Calculated properties

According to r²SCAN+rVV10, La2GeI2 in P-3m1, No. 164 (for T = 300 K) has a lattice thermal conductivity κ_L of an individual 100 nm crystallite along the a axis of 3.2 W m⁻¹ K⁻¹, an intragranular κ_lat along the b axis (grain size 100 nm) of 3.2 W m⁻¹ K⁻¹ and an intragranular κ_lat along the c axis (grain size 100 nm) of 0.43 W m⁻¹ K⁻¹.
At the r²SCAN+U level, NiV(BO3)2 in P-1, No. 2 (for T = 600 K) shows a lattice thermal conductivity κ_L of an individual 100 nm crystallite along the a axis of 6.1 W m⁻¹ K⁻¹, an intragranular κ_lat along the b axis (grain size 100 nm) of 6.2 W m⁻¹ K⁻¹ and an intragranular κ_lat along the c axis (grain size 100 nm) of 4.8 W m⁻¹ K⁻¹.